1. Th<sub>2</sub>Ir<sub>3</sub>Si<sub>5</sub> [Ibam]: r²SCAN formation enthalpy -1.06 eV/atom
2. SrAgSb [P6<sub>3</sub>/mmc]: r²SCAN magnetic moment per atom 0.00 Bohr magnetons per atom
3. NiCo2Ce [R-3m]: r²SCAN formation enthalpy -0.18 eV/atom
4. Cs3Sr2Cl7 [I4/mmm]: DD-r2SCANH with spin-orbit coupling calculated band-gap energy 8.42 eV